DFT results

crystal  symmetry  functional  remark  net magnetization [Bohr magnetons per atom]
rock-salt zinc telluride  Fm-3m, No. 225  r2SCAN+rVV10  -  0.00
MgAuGa  F-43m, No. 216  r2SCAN  -  0.00
LaB2N3  P63/mcm  r2SCAN  -  0.00
Rb4Hg3Sn3F18  C2/m, No. 12  r2SCAN+rVV10  -  0.00
KBaTeBr  R3m  r2SCAN  -  0.00
Y2Se3Br  Immm, No. 71  rev-vdW-DF2  -  0.00
SmPtSn  Pnma  r2SCAN  4f moments left out  0.00
Pd2IrTe6  P-31m, No. 162  r2SCAN+rVV10  -  0.00